Computed values

optB88-vdW//r2SCAN+rVV10 predicts that dicarbonyl(cyclopentadienyl)cobalt adsorbed on a full inhibitor layer of aniline (bound by aniline → C6H6N* + ½ H2; 1.9 per nm²) on clean Ru(0001) surface (1.57 nm² cell) (remark: not checked against measurements) has a molecular adsorption energy (negative if bound) of -2.62 eV.
r2SCAN+rVV10 predicts that tetrakis(dimethylamido)hafnium adsorbed on a full inhibitor layer of benzaldehyde (bound by benzaldehyde → C7H5O* + ½ H2; 2.0 per nm²), less one molecule per cell, on clean W(110) surface (1.48 nm² cell) (remark: not checked against measurements) has a molecular adsorption energy (negative if bound) of -2.49 eV.